First-principles data

With MS2, we obtain for trigonal CsCdBiBr6 (No. 149) (remark: doubtful: it includes the strain energy of another functional's geometry) a formation energy of -1.2 eV/atom.
With vdW-DF-cx, we obtain for NbTa (Cmmm) (remark: doubtful: it includes the strain energy of another functional's geometry) a formation energy of 0.0 eV/atom.
Calculations on BeHg3TeS3 (Amm2) with SCAN yield a formation energy of -0.3 eV/atom.
Calculations on tetragonal V4W3 (No. 139) with PET-OMAD-S (machine-learned potential) yield a formation energy of -0.1 eV/atom.
With DFT-PBEsol, we obtain for cubic RaCaScBiO6 (No. 216) a formation energy of -2.4 eV/atom.
With DFT-r2SCAN, we obtain for tetragonal Ir2CoNiAl4 (No. 123) a formation energy of -0.8 eV/atom.
Calculations on TiWCu2Rh2 (Imm2) with DFT-PBEsol yield a formation energy of 0.0 eV/atom.
With DFT-PBEsol, we obtain for rhombohedral CsCdAs3O6 (No. 146) a formation energy of -1.3 eV/atom.
Calculations on orthorhombic Mg5Pd3 (No. 65) with DFT-r2SCAN yield a formation energy of -0.5 eV/atom.
With r2SCAN+D3(BJ), we obtain for tetragonal La2Sb2O4I3Br (No. 107) a formation energy of -2.2 eV/atom.
Calculations on tetragonal BaSrLi2S2F2 (No. 99) with DFT-HSE06 yield a formation energy of -2.6 eV/atom.
With rev-vdW-DF2, we obtain for rhombohedral Ge4Sb2Se7 (No. 166) a formation energy of -0.3 eV/atom.
Calculations on Mn5Fe4Pd (P4/mmm) with DFT-PBEsol yield a formation energy of 0.1 eV/atom.
Calculations on tetragonal Ir4CoAl5 (No. 123) with MS2 (remark: doubtful: it includes the strain energy of another functional's geometry) yield a formation energy of -0.9 eV/atom.
Calculations on Ag2ZnGeSSe3 (Cm) with DFT-r2SCAN yield a formation energy of -0.4 eV/atom.
With DFT-PBEsol, we obtain for rhombohedral CsBiS2 (No. 160) a formation energy of -0.8 eV/atom.
Calculations on TaIr2Co (Ama2) with DFT-HSE06 yield a formation energy of -0.5 eV/atom.
With SCAN+rVV10, we obtain for ilmenite lithium niobate a formation energy of -2.9 eV/atom. As measured, LiNbO3 (hexagonal, R3c) has a formation enthalpy of -1365.2 kJ/mol (298 K).
With optB88-vdW, we obtain for In2Sb2B3N7 (Imm2) (remark: doubtful: it includes the strain energy of another functional's geometry) a formation energy of 0.0 eV/atom.
Calculations on hexagonal TaPd2Al (No. 194) with DFT-HSE06 (remark: doubtful: it includes the strain energy of another functional's geometry) yield a formation energy of -0.6 eV/atom.
Calculations on trigonal Ge3SSe5 (No. 157) with DFT-r2SCAN (remark: doubtful: it includes the strain energy of another functional's geometry) yield a formation energy of -0.2 eV/atom.
Calculations on monoclinic HfTa3Si2Ge2 (No. 6) with rev-vdW-DF2 yield a formation energy of -0.3 eV/atom.
Calculations on BaAg2SiSe2Te2 (Fmm2) with DFT (LDA) (remark: doubtful: it includes the strain energy of another functional's geometry) yield a formation energy of -0.6 eV/atom.
With DFT-HSE06, we obtain for trigonal Ir3RhPt2 (No. 156) a formation energy of 0.1 eV/atom.
With MS2, we obtain for tetragonal V3Ta2Al (No. 123) (remark: doubtful: it includes the strain energy of another functional's geometry) a formation energy of -0.1 eV/atom.
With PET-OMat-S (machine-learned potential), we obtain for monoclinic C2ZnN2Se2 (No. 14) (remark: doubtful: it includes the strain energy of another functional's geometry) a formation energy of 0.2 eV/atom.
With DFT (LDA), we obtain for triclinic C6H8N3S5Re (No. 2) a formation energy of -0.3 eV/atom.
Calculations on monoclinic NbTaW4CN5 (No. 6) with DFT-PBEsol yield a formation energy of -0.7 eV/atom.
With DFT-r2SCAN, we obtain for tetragonal AgAuZnSiSe4 (No. 82) a formation energy of -0.4 eV/atom.
Calculations on CaTl2Bi2 (P63/mmc) with DFT-PBEsol yield a formation energy of -0.2 eV/atom.
Calculations on trigonal FePb2C6P6 (No. 147) with mBEEF (remark: doubtful: it includes the strain energy of another functional's geometry) yield a formation energy of 1.0 eV/atom.
Calculations on Pd4AgAuSn2 (P4/nmm) with TPSS (remark: doubtful: it includes the strain energy of another functional's geometry) yield a formation energy of -0.4 eV/atom.